Calculated properties

Compound & Symmetry & Method & Remark & ω_max(Γ) [cm^-1] \\
\hline
CaAl2S4 & I-4 & r2SCAN & without LO-TO splitting & 471 \\